Compound  Space group  Case  measured  Theory  Aggregate shear-wave velocity V_S [km/s]  Θ_D (elastic) [K]
Al1 As1 In2 P2  No. 119  -  -  PBEsol  2.738  313.4
Ge (germanium)  -  (001) biaxial strain, ε = +0.75%  unstrained Ge (Fd-3m): transverse speed of sound 3.18 km/s (298 K, quasi-isotropic); unstrained Ge (diamond, Fd-3m): Debye temperature 370 K  PBEsol  3.007  347.7
Al2 Ga1 N3  No. 71  -  -  PBEsol  6.101  975.6
Ge1 Mg4 Pb1  No. 123  -  -  PET-OMAD-S (machine-learned potential)  2.616  298.9